According to HSE, V_As near the interface of coherently strained In<sub>0.5</sub>Ga<sub>0.5</sub>As on InP(001) (9.6 Å into the In0.5Ga0.5As from interface 2, at a site bonded to 2 Ga + 2 In) (remark: one site in one model; one charge is only metastable; not converged with the cell's size; this method missed its lab check) has a thermodynamic charge-state transition energy (0/-1) from the valence band top of InP of 1.15 eV, a (0/-1) charge transition level below the CBM of InP of 0.17 eV, a thermodynamic charge-state transition energy (-1/-2) from the valence band top of In<sub>0.5</sub>Ga<sub>0.5</sub>As of 1.15 eV, a (-1/-2) charge transition level below the CBM of In<sub>0.5</sub>Ga<sub>0.5</sub>As of -0.64 eV, a thermodynamic charge-state transition energy (-1/-2) from the valence band top of InP of 1.61 eV and a (-1/-2) charge transition level below the CBM of InP of -0.29 eV.
According to TASK, an indium dangling bond with two P neighbours and one O neighbour plus an added Cl atom, near a HfO<sub>2</sub>/InP(001) (In-terminated) interface (1.0 Å into the InP from interface 2, the lower cation-terminated (001) face of InP against HfO2) (remark: one site in one model; a lower structure may be missing; the passivant also bonds to other atoms; the same calculation in HSE06 missed its lab check) has a thermodynamic charge-state transition energy (+2/0) from the valence band top of InP of 0.26 eV.
According to TASK, H interstitial near the interface between Al<sub>2</sub>O<sub>3</sub> and In-terminated InP(001) (0.3 Å into the InP from interface 2, the lower cation-terminated (001) face of InP against Al2O3, bonded to 1 O at charge +1, bonded to 1 O at charge -1) (remark: one site in one model; includes a wider rearrangement of the stack; the H stays a proton, with its electrons on the stack's own atoms; the same calculation in HSE06 missed its lab check) has a thermodynamic charge-state transition energy (+1/0) from the valence band top of InP of 1.55 eV.